Calculations on V$_6$C$_2$N (No. 164) with DFT (r2SCAN) yield an interband ε$_2$ at 3 eV of 18 and an interband ε$_2$ at 5 eV of 8.7. With DFT (r2SCAN), we obtain for VAsO$_4$ (No. 52) a per-atom electron population of the occupied O(2p) states of 4.8 and an O 2p-band center vs. VBM (occupied states) of -3.37 eV. Calculations on TaIr (P21/m) with DFT (r2SCAN) yield a shortest Ta–Ir bond length of 2.61 Å. Calculations on Ra$_2$LaCu$_2$CoO$_7$ (No. 47) with r2SCAN+U yield a per-atom electron population of the occupied La(5d) states of 1.2, a La 5d-band center vs. VBM (occupied states) of -3.08 eV, a per-atom electron population of the occupied La(4f) states of 0.2, a La 4f-band center vs. VBM (occupied states) of -1.82 eV, a per-atom electron population of the occupied Cu(3d) states of 9.2 and a Cu 3d-band center vs. VBM (occupied states) of -4.00 eV. Calculations on LuNiGe$_3$ (No. 65) with DFT (r2SCAN) yield an EFG V$_{zz}$ (Lu) of 2.99 ×10²¹ V/m², an electric field gradient asymmetry η at the lutetium nucleus of 0.71, an abs(C$_Q$) for Lu of 252 MHz, a highest pure quadrupole resonance frequency of lutetium of 51.2 MHz, an EFG V$_{zz}$ (Ni) of -3.04 ×10²¹ V/m² and an electric field gradient asymmetry η at the nickel nucleus of 0.25. Calculations on Ca$_3$Ru$_4$Sn$_4$ (No. 217) with DFT (r2SCAN) yield an electronic DOS at the Fermi energy of 0.66 per eV per atom. With DFT (r2SCAN), we obtain for Nb$_3$Cr$_3$N (No. 227) an abs(C$_Q$) for N of 0.143 MHz and a highest pure quadrupole resonance frequency of nitrogen of 0.107 MHz. Calculations on SrPd$_2$SnSi (No. 129) with DFT (r2SCAN) yield a R at λ = 450 nm of 49 %, a R at λ = 550 nm of 67 %, a R at λ = 633 nm of 72 % and a R at λ = 650 nm of 72 %. With DFT (r2SCAN), we obtain for CoNiZn$_2$ (No. 123) a C$_{abs}$/V of a small sphere in water (400–700 nm) of 20 μm²/μm³ and a C$_{abs}$/V of a small sphere in water (700–1350 nm) of 6.3 μm²/μm³. Calculations on MnRhZn$_2$ (No. 139) with DFT (r2SCAN) yield a local magnetic moment on Mn of 3.95 μB, a local magnetic moment on Rh of 0.37 μB and a local magnetic moment on Zn of -0.04 μB. Calculations on Na$_2$YAcF$_8$ (No. 119) with DFT (r2SCAN) yield an energy above the convex hull of 52 meV/atom, an atomization energy per atom of 5.37 eV/atom, a ρ of 4.86 g/cm^3 and an E$_{form}$ (SOC) of -3.970 eV/atom. Calculations on GdIG (Gd$_3$Fe$_5$O$_{12}$) with r2SCAN+U yield an energy above the convex hull of 0.0 meV/atom and a ρ of 6.44 g/cm^3. As measured, it has a density of 6.436 g/cm³ (garnet, theoretical density from lattice constant).